r2SCAN-D4/SMD//B3LYP-D4 predicts that the aqueous cleavage of the Al-Sb bond of AlCl2(H2O)-SbH2 (a cluster model of AlSb) by HF (3 further explicit waters, etchant at 1 mol/L, a path on which the metal first binds the new group) (remark: this method missed its lab check; includes the metal's uptake of water; the metal may hold too few waters) has a ΔG_RC relative to isolated reactants (T = 25 °C) of -3.9 kJ/mol, a ΔG_TS1 referenced to the separate reactants (Al–F bond making and H transfer, T = 25 °C) of 18.0 kJ/mol, a G(intermediate) − G(separated reactants) at 25 °C (bond intact, new non-aqua ligand on the metal) of -32.4 kJ/mol, a G(TS2) − ΣG(isolated reactants) for Al–Sb bond breaking with 2 H transfers at 25 °C of 6.0 kJ/mol and a Gibbs free energy of the product complex relative to the separated reactants at 25 °C of -110.6 kJ/mol.